DFT results

According to optB88-vdW on rev-vdW-DF2 geometries, an ordered monolayer of the sulfonic acid C4H10O3S (R-SO3H → RSO3* + H*, R = butyl, H* on a surface anion) on bare monoclinic WO3(001) (1.84 molecules per nm², 1 per cell) (remark: this kind of calculation missed its lab check; such changes were mostly too negative; protons moved, so the layer isn't quite the equation's product) has a ΔΦ (vacuum level shift, no band bending) of -0.88 eV.

At the optB88-vdW on rev-vdW-DF2 geometries level, an ordered monolayer of the phosphonic acid C18H39O3P (R-PO(OH)2 → RPO3* + H2, R = octadecyl) on (110) face of bare molybdenum (3.58 molecules/nm², 1 per cell) (remark: this kind of calculation missed its lab check; such changes were mostly too negative; noisy by about 0.05 eV) shows a work function change upon coating of -1.81 eV.